one Pd atom on free-standing single-layer trigonal-prismatic (1H) MoS2 with one top-face S vacancy, at 6% biaxial tensile strain, at its adsorption site for approach from above; r²SCAN+rVV10; Bader effective charge of Pd, positive for electron loss -0.21 e; Hirshfeld spin moment of Pd 0.00 μB; total spin magnetic moment 0.0 μB; nearest-neighbor Pd–Mo distance 2.66 Å